DFT (r2SCAN) run on AgCrIO₆ in P3̄1c finished: zz component of the Ag electric-field-gradient tensor in its principal axis system = -4.27 ×10²¹ V/m², asymmetry parameter of the electric field gradient at Ag = 0.58, zz component of the Cr electric-field-gradient tensor in its principal axis system = -2.74 ×10²¹ V/m², asymmetry parameter of the electric field gradient at Cr = 0.35, Cr quadrupolar coupling magnitude = 9.95 MHz, maximum chromium nuclear quadrupole resonance (NQR) frequency = 5.07 MHz
DFT (r2SCAN) run on Cr₅B₂As in I4/mcm finished: formation energy per atom = -0.21 eV per atom
DFT (r2SCAN) run on Er₂Ni₃B₆ in Cmmm finished: Re ε_r at 633 nm wavelength = -5.2, imaginary permittivity ε″ at 633 nm = 19
DFT (r2SCAN) run on NbVPd₄ in Pmmm finished: V/N = 15.1 Å³/atom
DFT (r2SCAN) run on AmCd₃P₃ in P6₃/mmc finished: calculated fundamental gap including spin–orbit effects = 0.00 eV
DFT (r2SCAN) run on KNaCrO₄ in P3m1 finished: formation energy per atom = -2.10 eV per atom
r2SCAN+rVV10 run on KBi2Cl8 in Cmmm finished: free-carrier plasma frequency = 2.25 eV, r.m.s. Fermi speed = 11.4 ×10⁵ m/s, product of resistivity and mean free path = 111 ×10⁻¹⁶ Ω m², minimum unscreened plasma frequency = 0.05 eV, maximum Drude plasma frequency = 3.89 eV, ρλ product along the best axis = 37.0 ×10⁻¹⁶ Ω m²
DFT (r2SCAN) run on Fe5Co3 in Pmmm finished: Re ε_r at 633 nm wavelength = -0.33, imaginary permittivity ε″ at 633 nm = 20
r2SCAN+rVV10 run on C₁₀H₁₀Cl₄MnN₂ in C2/c finished: rigidity modulus = 8.8 GPa, Young modulus = 23.9 GPa, Poisson's coefficient ν = 0.36, density = 1.96 g/cm^3, bulk modulus −V(∂P/∂V) = 24.9 GPa, universal elastic anisotropy index = 7.0
r2SCAN+rVV10 run on C₁₅H₁₃BrN₂ in P1̄ finished: ΔE(VB1–VB2) = 0.03 eV
DFT (r2SCAN) run on La3Cu2AgIn3 in P-62m finished: 450 nm reflectance = 55 %, 550 nm reflectance = 61 %, 633 nm reflectance = 59 %, 650 nm reflectance = 58 %
DFT (r2SCAN) run on Ag₇Se in Fm3̄m finished: 450 nm reflectance = 60 %, 550 nm reflectance = 71 %, 633 nm reflectance = 77 %, 650 nm reflectance = 77 %